| Compound | Space group | Case | Theory | Remark | Result |
|---|---|---|---|---|---|
| freestanding (100)-oriented ZrO₂ thin film 8 cation layers thick, cut from the ferroelectric orthorhombic Pca2_1 phase | - | polar axis along c, in-plane lattice parameters relaxed, areas refer to the as-cut cell, clean surfaces | r2SCAN+rVV10 | not checked against measurements | relative energy of the parent bulk polymorph, referenced to bulk monoclinic P21/c 34.8 meV per cation |
| the gas-phase dissociative ionization e⁻ + n-C3F7OCF=CF2 → CF2OCFCF2 + C2F5⁺ + 2 e⁻ | - | parent molecule: perfluoro(propyl vinyl ether) | ωB97M-V//ωB97X-D3(BJ) | - | thermodynamic threshold energy at 0 K 13.09 eV |
| clean (100) surface of NiO | - | reaction Ni* + Hhfac(g) → Ni(hfac)* + H* (on O) at a top Ni atom (originally bonded to 5 O), simulation cell with a 1.38 nm² cross-section parallel to the surface | HSE06-D3(BJ)//r2SCAN+rVV10 | not checked against measurements | ΔE_uptake of the ligand -1.66 eV |
| the reaction cyclo[CH(O)CH2CH2CHCHCH2CH2CH]* → cod* + O* on Cu(111) | - | cod: 1,5-cyclooctadiene | r2SCAN+rVV10//rev-vdW-DF2 | not checked against measurements | ΔE_rxn (species adsorbed separately) -0.05 eV |
| Cl adatom on freestanding 1L β-arsenene | - | - | HSE06 hybrid DFT | - | maximum stable charge state 1 e; lowest accessible stable charge state q -1 e |
| H loss from cyclo[CH(CH₃)CH₂CH₂CH₂CH₂]* to the surface, giving cyclo[C(CH₃)CH₂CH₂CH₂CH₂]* + H*, on Al/Sc-terminated Al₃Sc(111) | - | - | optB88-vdW//rev-vdW-DF2 | not checked against measurements | ΔE_rxn (species adsorbed separately) 0.43 eV |
| cleavage of CHCHC* into CHC* and CH* on PtSi(011) terminated by Si (axis convention b < a < c) | - | - | harmonic transition-state theory on RPBE//rev-vdW-DF2 | - | log10 kf(200 °C) in s⁻¹ -6.0; log10 kf(300 °C) in s⁻¹ -2.5; log10 kf(400 °C) in s⁻¹ 0.1 |
| gas-phase dissociative ionization e⁻ + Hf(OtBu)3 → Hf(OtBu)2⁺ + OtBu + 2 e⁻ | - | - | PBE0-D3(BJ)//ωB97X-D3(BJ) | not checked against measurements | thermodynamic threshold energy at 0 K 10.68 eV |
| polar orthorhombic (Pca21) ZrO2 with Y on 6.25% of the cation sites and compensating vacancies on 1.56% of the O sites | - | (111) film at 0% biaxial strain, one quasi-random Zr30Y2O63 cell, uniform polarization reversal through the tetragonal structure | r2SCAN meta-GGA | the same calculation in r2SCAN+rVV10 missed its lab check; real films switch at far lower fields | intrinsic coercive field from max. dE/dP along the path, forward switching 7.6 MV/cm; Ec,int from the path's maximum slope, backward direction 5.7 MV/cm |
| diamond-cubic Ge | Fd3̄m | Fᵢ-Oᵢ complex, at the measured lattice, charge -1, atom: F with 4 Ge at 2.13 to 2.72 Å and 1 O at 2.63 Å, part of the defect | PBEsol ΔSCF on r2SCAN geometries | such values missed their lab check, which had only other elements; one k-point can split like atoms by about 0.3 eV | ΔEB(F 1s) relative to F_i (q = -1) 0.28 eV |
| β-Si₃N₄(0001) slab terminated by 6.0 NH₂ and 6.0 NH per square nanometer of surface | - | surface N atom (bonded to 2 H and Si, and to In of the adsorbate; donating 2 H bonds to N; 0.1 Å below the adsorbate-free surface's top heavy atom) beside intact adsorbed InCl3, surface coverage 0.67 nm⁻² | PBEsol ΔSCF on r2SCAN+rVV10 geometries | its lab check passed, but had no case like this | N 1s binding energy (referenced to the vacuum level of the adsorbate-free surface, calibrated to one measured line) 402.82 eV; N 1s relative binding energy (substrate line set to zero) 2.27 eV |
| uncovered, distorted (100) face of TaN in its cubic phase | - | Mo atom (in F6Mo; bonded to 6 F, and to N and Ta of the surface) of reacted MoF6 (split into F5Mo (on N and Ta) and F (on Ta)), surface coverage 0.65 nm⁻² | r2SCAN ΔSCF on r2SCAN+rVV10 geometries | its lab check passed, but had no case like this; the thin slab distorts; the surface is metastable, as it has a lower form; the slab is probably too thin, so it may be 0.4 eV off; its calibration, in a metal, may not carry over; other products may be lower; less sure for a transition metal in a compound | Mo 3d5/2 binding energy (referenced to the Fermi level, calibrated to one measured line) 229.78 eV |